Computed values

compound  space group  functional  remark  alloy formation enthalpy from the Imm2 parent compounds SnSiGe2 and SnSiC2 [meV per atom]
orthorhombic SnSiGeC  Imm2  r²SCAN  doubtful: the cell and its end members may not have kept one structure  -1.023